PBEsol on HSE06 geometries gives the C-vacancy pair (C_B–V_B) in cubic BN (charge -1, spin 1/2, about Cs symmetry, nucleus: N with 4 B at 1.56 to 1.59 Å, 2.44 Å from the atom with the most spin, mean of 2 alike) an isotropic hyperfine parameter A_iso of ¹⁴N of 5.97 MHz, a ¹⁴N anisotropic hyperfine constant b (A∥ = a + 2b) of 2.15 MHz, an e²Qq/h (¹⁴N) of 0.04 MHz and a spin-up minus spin-down electron count in the atom's Voronoi cell of 0.035 electrons.